Calculated properties

1. α-cristobalite SiO2(101) with 4.9 single silanols per nm², reaction O-Sn(tBu)(NMe2)2* + NH3 → O-Sn(tBu)(NH2)(NMe2)* + HNMe2 (co-reactant's ligand exchange; following O-H* + Sn(tBu)(NMe2)3 → O-Sn(tBu)(NMe2)2* + HNMe2; the grafted Sn is bonded to one O of the surface), 1.63 nm² cell: transition-state theory on RPBE//r2SCAN+rVV10 (remark: r2SCAN+rVV10 missed its lab check on barriers; a lower path may exist) lg(k/s⁻¹) for passage over the barrier from the adsorbed state at 300 °C 2.4, lg(k/s⁻¹) for passage over the barrier from the adsorbed state at 400 °C 3.7
2. otherwise Cl-covered Si(001)-2×1, reaction I* + H* → HI(g) (recombinative desorption) at the two atoms of one dimer (Si-I and Si-H), 2.36 nm² cell: transition-state theory on rev-vdW-DF2//r2SCAN+rVV10 (remark: r2SCAN+rVV10 missed its lab check on barriers; the products lie above the transition state; the saddle may be that of another motion) decimal log of the per-second rate constant for surmounting the reaction barrier at 400 °C -2.4, decimal log of the per-second rate constant for surmounting the reaction barrier at 600 °C 1.4, decimal log of the per-second rate constant for surmounting the reaction barrier at 800 °C 3.7, decimal log of the per-second rate constant for surmounting the reaction barrier at 1000 °C 5.3
3. NH2/NH-terminated β-Si3N4(0001) (6.0 and 6.0 nm⁻², respectively), reaction N-H* + [Cu(iPr-amd)]2 → N-Cu2(iPr-amd)* + HiPr-amd (first ligand exchange; iPr-amd = N,N'-diisopropylacetamidinato), lateral cell size 1.50 nm²: transition-state theory on rev-vdW-DF2//r2SCAN+rVV10 (remark: r2SCAN+rVV10 missed its lab check on barriers; crowded by its periodic images; the products lie above the transition state) lg(k/s⁻¹) for passage over the barrier from the adsorbed state at 100 °C 1.9, lg(k/s⁻¹) for passage over the barrier from the adsorbed state at 200 °C 4.2, lg(k/s⁻¹) for passage over the barrier from the adsorbed state at 300 °C 5.7, lg(k/s⁻¹) for passage over the barrier from the adsorbed state at 400 °C 6.8
4. hydroxylated hexagonal La2O3(0001) (10.0 OH nm⁻²), reaction O-H* + Ti(NMe2)4 → O-Ti(NMe2)3* + HNMe2 (first ligand exchange), lateral cell area of 1.20 nm²: transition-state theory on ωB97M-V//r2SCAN+rVV10 (remark: r2SCAN+rVV10 missed its lab check on barriers) common logarithm of the rate constant in s⁻¹ for the adsorbed reactant to cross the barrier at 100 °C 10.0, common logarithm of the rate constant in s⁻¹ for the adsorbed reactant to cross the barrier at 200 °C 10.7, common logarithm of the rate constant in s⁻¹ for the adsorbed reactant to cross the barrier at 300 °C 11.2, common logarithm of the rate constant in s⁻¹ for the adsorbed reactant to cross the barrier at 400 °C 11.5
5. 2×1-reconstructed Ge(100) with SH and H sharing each dimer and no alternation of the SH side along the row, reaction S-H* + InMe3 → S-InMe2* + CH4 (first ligand exchange), lateral cell area of 1.28 nm²: transition-state theory on rev-vdW-DF2//r2SCAN+rVV10 (remark: r2SCAN+rVV10 missed its lab check on barriers) common logarithm of the rate constant in s⁻¹ for the adsorbed reactant to cross the barrier at 300 °C 7.9, common logarithm of the rate constant in s⁻¹ for the adsorbed reactant to cross the barrier at 400 °C 8.6
6. RuAl(110) with 1.0 Cl per nm² on the terrace, etch step *RuCl + *Cl → RuCl2(g) (the Ru is an adatom, and takes Cl from the terrace), A = 1.00 nm² per surface cell: transition-state theory on rev-vdW-DF2//r2SCAN+rVV10 (remark: not checked against measurements; a higher saddle may lie on the way; a lower path may exist; its electronic state is in doubt; r2SCAN+rVV10's magnetism here may be an artefact; the products lie above the transition state) log10 of the rate constant of the barrier-crossing step at 25 °C, with k in s⁻¹ -1.3, log10 of the rate constant of the barrier-crossing step at 250 °C, with k in s⁻¹ 4.6, log10 of the rate constant of the barrier-crossing step at 600 °C, with k in s⁻¹ 7.7
7. hydrogen-passivated silicon (110) surface outside the reaction site, reaction F* + H* → HF(g) (recombinative desorption) at two top atoms that face each other across a trough (Si-F and Ge-H), lateral cell area of 1.25 nm²: transition-state theory on rev-vdW-DF2//r2SCAN+rVV10 (remark: r2SCAN+rVV10 missed its lab check on barriers; the products lie above the transition state; the saddle may be that of another motion) log10 of k in 1/s for the activated step at a temperature of 400 °C -5.5, log10 of k in 1/s for the activated step at a temperature of 600 °C -1.1, log10 of k in 1/s for the activated step at a temperature of 800 °C 1.7, log10 of k in 1/s for the activated step at a temperature of 1000 °C 3.6
8. hydroxylated monoclinic HfO2(-111), with 2.3 terminal OH, 2.3 bridging OH and 2.3 H2O per nm², reaction O-H* + SiH3(NiPr2) → O-SiH3* + HNiPr2 (first ligand exchange), 1.31 nm² cell: transition-state theory on HSE06-D3(BJ)//r2SCAN+rVV10 (remark: r2SCAN+rVV10 missed its lab check on barriers; a higher saddle may lie on the way; the products lie above the transition state) common logarithm of the rate constant in s⁻¹ for the adsorbed reactant to cross the barrier at 100 °C 10.5, common logarithm of the rate constant in s⁻¹ for the adsorbed reactant to cross the barrier at 200 °C 10.8, common logarithm of the rate constant in s⁻¹ for the adsorbed reactant to cross the barrier at 300 °C 10.9, common logarithm of the rate constant in s⁻¹ for the adsorbed reactant to cross the barrier at 400 °C 11.0
9. bare monoclinic ZrO2(001), etch step PF3(g) → F (on 2 Zr) + PF2 (on 1 O and 1 Zr), with the surface's Zr-O parted (PF3 breaking its P-F bond), 1.07 nm² cell: transition-state theory on r2SCAN+rVV10 (remark: not checked against measurements; the surface is metastable, as it has a lower form) lg(k/s⁻¹) at 25 °C, reactant already adsorbed 11.5, lg(k/s⁻¹) at 250 °C, reactant already adsorbed 11.8, lg(k/s⁻¹) at 600 °C, reactant already adsorbed 12.0
10. bare InN(10-10) surface, reaction GaCl3(g) → GaCl2* + Cl* (dissociative adsorption; GaCl2 goes to the In atom and Cl to the N atom) at two top atoms that face each other across a trough (bare In and bare N), lateral cell area of 1.61 nm²: transition-state theory on HSE06-D3(BJ)//r2SCAN+rVV10 (remark: r2SCAN+rVV10 missed its lab check on barriers; a carrier lies partly on the slab's underside; its electronic state is in doubt) common logarithm of the rate constant in s⁻¹ for the adsorbed reactant to cross the barrier at 400 °C -7.0, common logarithm of the rate constant in s⁻¹ for the adsorbed reactant to cross the barrier at 550 °C -3.3, common logarithm of the rate constant in s⁻¹ for the adsorbed reactant to cross the barrier at 700 °C -0.7
11. bare GaN(10-10) surface, reaction PH3(g) → PH2* + H* (dissociative adsorption; PH2 goes to the Ga atom and H to the N atom) at two top atoms that face each other across a trough (bare Ga and bare N), lateral cell area of 1.32 nm²: transition-state theory on rev-vdW-DF2//r2SCAN+rVV10 (remark: r2SCAN+rVV10 missed its lab check on barriers) common logarithm of the rate constant in s⁻¹ for the adsorbed reactant to cross the barrier at 700 °C 12.0, common logarithm of the rate constant in s⁻¹ for the adsorbed reactant to cross the barrier at 900 °C 12.1, common logarithm of the rate constant in s⁻¹ for the adsorbed reactant to cross the barrier at 1100 °C 12.3
12. AlN(10-10) terminated by Al–NH2 and N–H groups (one per surface Al and N, respectively), reaction N-AlMeCl* + NH2 → N-AlCl(NH2)* + Me (ligand's substitution by a radical; following N-H* + AlMe2Cl → N-AlMeCl* + CH4; the grafted Al is bonded to one N and one NH2 of the surface), lateral cell size 0.93 nm²: transition-state theory on HSE06-D3(BJ)//r2SCAN+rVV10 (remark: not checked against measurements) lg(k/s⁻¹) for passage over the barrier from the adsorbed state at 300 °C 1.1, lg(k/s⁻¹) for passage over the barrier from the adsorbed state at 400 °C 2.4
13. otherwise unpassivated GaP(110) surface, reaction AsHC(CH3)3* → AsH* + H* + CH2C(CH3)2(g) (β-hydride elimination; the group's β H atom goes to a surface P atom that is bonded to its site) at two bonded surface atoms (Ga-AsHC(CH3)3 and P-H), lateral cell area of 1.25 nm²: transition-state theory on r2SCAN+rVV10 (remark: not checked against measurements; a lower path may exist) log10 of k in 1/s for the activated step at a temperature of 400 °C -3.1, log10 of k in 1/s for the activated step at a temperature of 550 °C 0.2, log10 of k in 1/s for the activated step at a temperature of 700 °C 2.5
14. bare TiN film surface, (100) orientation, reaction H2S → SH* + H* (dissociative adsorption), lateral cell area of 1.16 nm²: transition-state theory on r2SCAN+rVV10 (remark: this method missed its lab check on barriers; its electronic state is in doubt) common logarithm of the rate constant in s⁻¹ for the adsorbed reactant to cross the barrier at 100 °C 10.9, common logarithm of the rate constant in s⁻¹ for the adsorbed reactant to cross the barrier at 200 °C 11.0, common logarithm of the rate constant in s⁻¹ for the adsorbed reactant to cross the barrier at 300 °C 11.2, common logarithm of the rate constant in s⁻¹ for the adsorbed reactant to cross the barrier at 400 °C 11.3
15. HfF4(100), ligand transfer F* + AlCl(CH3)2 → Cl* + AlF(CH3)2, which hands Cl to a top Hf atom (originally bonded to 6 F; already with 1 Cl in place of as many F), 1.52 nm² cell: transition-state theory on rev-vdW-DF2//r2SCAN+rVV10 (remark: r2SCAN+rVV10 missed its lab check on barriers; a higher saddle may lie on the way; a lower path may exist; the products lie above the transition state; the saddle may be that of another motion) lg(k/s⁻¹) at 150 °C, reactant already adsorbed 4.7, lg(k/s⁻¹) at 250 °C, reactant already adsorbed 6.4, lg(k/s⁻¹) at 350 °C, reactant already adsorbed 7.5
16. uncovered Pt(111) surface, reaction OMe* → O* + CH3* (ligand's decomposition on a metal; following MeOH → OMe* + H), lateral cell area of 1.07 nm²: transition-state theory on r2SCAN+rVV10 (remark: not checked against measurements; its electronic state is in doubt) log10 of k in 1/s for the activated step at a temperature of 100 °C -5.9, log10 of k in 1/s for the activated step at a temperature of 200 °C -1.9, log10 of k in 1/s for the activated step at a temperature of 300 °C 0.7, log10 of k in 1/s for the activated step at a temperature of 400 °C 2.6